Relaxed structures from a DFT study of an O vacancy near the interface of SiO2 on the polar faces of Al0.25Ga0.75N

They can include metastable forms and reference structures, such as a clean host or a free molecule. Learned potentials proposed many of the starting structures, and made any amorphous part.

A reaction's end (Al20Ga59H8N75O72Si33, charge +2), relaxed in HSE06:
267
Lattice="11.4786 0 0 -0.4415 11.4701 0 0.8757 -0.6175 24.9292" pbc="T T T"
N 8.495 7.171 0.501
N 2.303 8.83 0.463
N 4.628 11.057 0.602
N 9.404 4.148 0.707
N 3.297 5.709 0.729
N 0.164 6.436 0.724
N 5.423 7.927 0.697
N 6.24 4.884 0.765
N 1.881 0.406 0.892
N 7.226 1.898 0.896
N 1.033 3.384 0.874
N 10.754 9.557 0.866
N 7.785 10.317 0.872
N 10.37 1.128 0.957
N 4.136 2.687 0.969
Ga 10.295 7.705 1.232
Ga 4.095 9.293 1.214
Ga 3.747 0.84 1.31
Ga 11.154 4.691 1.348
Ga 8.03 5.399 1.252
Ga 1.925 7.025 1.268
Ga 7.218 8.505 1.306
Al 1.054 10.055 1.284
Ga 6.792 0.078 1.361
Ga 9.013 2.387 1.423
Ga 2.79 3.967 1.426
Al 5.019 6.168 1.377
Al 0.591 1.645 1.475
Ga 5.909 3.162 1.513
Al 9.488 10.85 1.451
N 10.275 7.714 3.221
N 4.107 9.22 3.226
N 1.103 9.973 3.213
N 6.775 0.084 3.326
N 3.726 0.847 3.293
N 0.622 1.633 3.347
N 11.166 4.682 3.305
N 8.037 5.438 3.255
N 5.005 6.212 3.283
N 1.974 7.004 3.264
N 7.158 8.477 3.263
N 9.446 10.791 3.335
N 8.975 2.397 3.38
N 5.909 3.194 3.434
N 2.809 3.989 3.368
Ga 1.954 0.316 3.867
Ga 10.321 1.118 3.942
Ga 4.116 2.643 3.939
Ga 1.034 3.43 3.938
Ga 9.39 4.201 3.932
Al 6.316 4.971 3.91
Al 3.262 5.74 3.901
Ga 0.168 6.476 3.861
Ga 8.513 7.215 3.877
Al 5.421 7.981 3.855
Al 2.387 8.749 3.876
Ga 10.785 9.491 3.856
Ga 7.659 10.262 3.907
Ga 4.568 11.01 3.907
Ga 7.211 1.867 3.977
N 1.943 0.328 5.827
N 6.317 4.969 5.814
N 3.232 5.742 5.814
N 0.187 6.443 5.848
N 8.522 7.238 5.838
N 5.412 8.017 5.777
N 2.406 8.728 5.816
N 10.775 9.502 5.821
N 10.312 1.107 5.911
N 7.195 1.836 5.939
N 4.105 2.632 5.893
N 0.999 3.432 5.879
N 9.437 4.199 5.907
N 7.623 10.295 5.883
N 4.59 10.998 5.883
Ga 0.634 1.614 6.444
Ga 2.781 3.949 6.444
Al 11.196 4.69 6.428
Al 1.929 6.971 6.404
Ga 10.301 7.724 6.431
Al 4.144 9.246 6.437
Ga 1.063 10.021 6.432
Ga 9.428 10.758 6.432
Al 6.752 0.067 6.45
Ga 3.7 0.825 6.477
Ga 8.976 2.392 6.48
Ga 5.877 3.19 6.458
Ga 8.065 5.468 6.485
Ga 5.004 6.242 6.483
Ga 7.17 8.488 6.47
N 11.207 4.659 8.321
N 1.936 6.946 8.319
N 6.735 0.078 8.353
N 0.669 1.563 8.41
N 5.837 3.229 8.426
N 2.803 3.905 8.393
N 8.017 5.453 8.449
N 10.27 7.74 8.391
N 7.128 8.459 8.448
N 4.186 9.222 8.367
N 1.075 10.08 8.413
N 9.436 10.74 8.41
N 3.674 0.861 8.461
N 8.967 2.376 8.498
N 5.056 6.234 8.491
Ga 10.366 1.068 8.888
Ga 7.106 1.873 8.934
Al 4.098 2.663 8.939
Ga 9.432 4.25 8.929
Ga 0.132 6.458 8.911
Ga 2.392 8.743 8.885
Ga 7.616 10.255 8.946
Al 1.958 0.347 9.049
Ga 1.04 3.375 9.026
Ga 3.28 5.667 9.017
Ga 10.808 9.483 9.015
Ga 4.559 11.014 9.037
Al 6.309 4.946 9.119
Ga 8.505 7.237 9.097
Al 5.42 7.987 9.136
N 4.076 2.702 10.785
N 0.159 6.48 10.842
N 2.371 8.668 10.82
N 10.294 1.118 10.885
N 7.205 1.891 10.91
Al 8.966 2.392 10.898
N 9.446 4.143 10.868
N 7.655 10.272 10.877
N 1.96 0.37 11.033
N 0.98 3.274 10.984
N 3.206 5.699 11.015
N 10.84 9.544 11.038
N 6.316 4.913 11.09
Al 1.885 6.936 11.143
N 8.527 7.229 11.056
N 5.346 8.061 11.138
N 4.562 11.006 11.079
Ga 9.425 10.777 11.23
Ga 3.792 0.973 11.483
Ga 11.218 4.672 11.478
Ga 6.824 0.112 11.586
Al 0.534 1.528 11.587
Ga 5.805 3.08 11.569
Al 3.939 9.298 11.642
Ga 1.192 10.005 11.561
Ga 2.743 3.877 11.652
Ga 8.147 5.394 11.663
Ga 10.332 7.71 11.73
Ga 7.207 8.53 11.681
Ga 4.974 6.204 11.798
O 5.146 1.973 13.037
O 2.592 9.698 13.075
O 11.586 0.925 13.231
H 2.78 3.743 13.175
O 11.408 5.107 13.218
O 7.464 0.168 13.287
H 10.529 7.822 13.255
O 8.721 5.109 13.358
O 7.499 8.987 13.434
O 5.038 6.078 13.625
H 8.941 1.537 13.841
H 9.36 2.143 14.112
Si 10.115 5.101 14.155
Si 7.561 10.4 14.169
Si 10.587 0.652 14.413
O 9.198 10.851 14.364
Si 5.236 2.313 14.641
O 3.388 7.773 14.633
Si 2.972 9.316 14.661
O 6.411 3.449 14.761
O 4.272 10.245 14.815
O 10.206 3.679 14.977
Si 4.213 6.413 14.97
O 3.764 2.769 15.124
O 3.057 5.295 15.231
O 10.178 6.318 15.231
O 5.661 1.074 15.57
O 6.76 10.414 15.567
O 1.219 3.356 15.703
O 10.947 1.355 15.771
Si 2.771 3.828 15.836
O 1.87 9.544 15.808
O 7.775 5.594 15.866
Si 5.262 10.964 15.871
Si 11.183 2.981 16.06
Si 7.124 4.103 16.07
O 5.096 6.611 16.347
Si 9.002 6.607 16.294
O 8.747 8.218 16.431
O 10.955 9.683 16.631
O 8.171 3.044 16.696
O 5.943 4.296 17.152
Si 0.99 9.399 17.182
Si 9.507 9.368 17.31
O 4.728 10.6 17.333
O 3.05 3.837 17.396
O 8.614 10.707 17.533
O 10.623 3.22 17.552
Si 5.606 5.791 17.688
O 9.471 6.147 17.764
O 1.082 7.944 17.92
Si 9.071 2.998 18.058
O 1.454 10.551 18.234
O 6.939 6.299 18.497
O 8.936 1.565 18.753
Si 3.153 4.638 18.779
O 4.411 5.663 18.752
O 9.878 8.9 18.811
Si 5.344 -0.433 18.893
Si 8.477 0.025 18.857
Si 8.429 5.773 18.95
O 6.898 -0.065 19.012
O 1.84 5.559 18.978
O 4.503 0.93 19.143
O 8.544 4.151 19.069
Si 1.393 7.081 19.292
Si 1.684 -0.366 19.764
O 3.385 3.447 19.825
O 4.456 9.761 19.801
O 2.099 1.183 19.964
O 2.624 7.83 20.011
Si 3.577 1.87 20.105
Si 9.941 9.839 20.146
O 11.182 10.861 20.147
O 8.642 10.782 20.175
O 8.922 6.478 20.3
O 11.585 6.917 20.28
Si 3.276 9.124 20.727
O 2.139 10.27 20.81
Si 10.191 7.136 21.067
O 10.007 8.73 21.296
O 4.315 1.899 21.534
O 5.81 -0.231 22.093
O 3.641 8.677 22.248
Si 5.24 1.166 22.613
O 10.107 6.48 22.573
O 5.373 4.221 23.228
O 6.149 8.641 23.177
O 11.479 4.284 23.308
O 1.576 7.301 23.26
O 10.208 1.916 23.406
O 6.421 1.951 23.402
O 8.788 4.11 23.412
O 2.768 4.693 23.358
O 7.403 6.259 23.407
O 1.554 0.872 23.537
Ga 6.031 10.381 23.526
O 8.215 -0.562 23.603
O 4.673 6.623 23.561
O 8.734 8.33 23.594
Si 2.712 8.373 23.563
Ga 7.024 3.722 23.735
Ga 1.208 5.563 23.691
Si 8.958 6.744 23.688
O 2.01 9.851 23.707
O 10.346 10.342 23.661
O 4.137 0.629 23.755
Si 10.215 3.46 23.815
Si 6.153 7.237 23.846
Ga 11.285 0.589 23.898
Si 4.215 5.081 23.852
Si 8.872 9.853 24.029
Si 2.721 -0.067 24.06
H 8.069 1.252 24.801
H 1.932 2.74 24.779
H 11.572 9.048 24.776
H 5.121 2.108 24.886
